formula & symmetry & case & functional & remark & result \\
\hline
c-elemental silicon & - & N$_{\mathrm{Si}}$–Ge$_{\mathrm{Si}}$ complex, charge 0, spin 1/2, about C3v symmetry, nucleus: Si with 3 Si at 2.34 to 2.35 Å and 1 Ge at 2.37 Å, 2.37 Å from the atom with the most spin, mean of 3 alike & r2SCAN on HSE06 geometries & sensitive to the k-mesh & Voronoi atomic spin population ρ 0.033 electrons \\
β-trisilicon tetranitride & - & Mn$_{\mathrm{Si}}$, charge +1, spin 1, about Cs symmetry, nucleus: Si with 4 N at 1.72 to 1.75 Å, 2.95 Å from the atom with the most spin, mean of 2 alike & HSE & - & Voronoi atomic spin population ρ 0.008 electrons; atomic s spin population ρ$_s$ (PAW sphere) 0.002 electrons; site-projected net spin of p character (PAW sphere) 0.004 electrons; d-projected spin magnetization within the atom's PAW sphere 0.001 electrons \\
4H-carborundum & P6$_3$mc, no. 186 & C$_{\mathrm{i}}$–P$_{\mathrm{Si}}$ complex, 4H polytype, charge +1, spin 1, on the hexagonal site of Si, about Cs symmetry, nucleus: Si with 4 C at 1.82 to 1.90 Å, 2.56 Å from the atom with the most spin & DD-PBE0 on HSE06 geometries & - & Voronoi atomic spin population ρ 0.036 electrons \\
m-hafnium dioxide & - & Mo$_{\mathrm{Hf}}$, charge -2, spin 1, about C1 symmetry, nucleus: Mo with 6 O at 2.06 to 2.36 Å, part of the defect and with the most spin & HSE & this charge is never the stable one & Voronoi atomic spin population ρ 1.794 electrons; atomic s spin population ρ$_s$ (PAW sphere) 0.005 electrons; site-projected net spin of p character (PAW sphere) -0.003 electrons; d-projected spin magnetization within the atom's PAW sphere 1.575 electrons; N$_f$↑ − N$_f$↓ in the atom's PAW sphere 0.001 electrons \\